First-principles data

1. hexagonal quicksilver (P6_3/mmc, hexagonal), (11-20)-oriented surface, 6.5 Å thick film: GGA-PBEsol computed bandgap 0.00 eV [measured: bulk Hg (solid): band gap = 0 eV (a metal, no gap)]
2. B2 ruthenium monoaluminide (Pm-3m, cubic), As substituting for Al, substituted fraction x = 1/16: r²SCAN length of lattice vector a 2.983 Å, average distance from the impurity site to the 8 nearest atoms 2.534 Å, volumetric strain based on volume per atom 0.030 %
3. hexagonal ordered Sc2In0.5Ga0.5 (P-6m2, hexagonal): MACE-MPA-0 (machine-learned potential) formation energy per atom -0.42 eV per atom
4. rock-salt InN (Fm-3m), (001) surface, 4.7 Å film: GGA-PBE surface energy σ 0.73 J/m²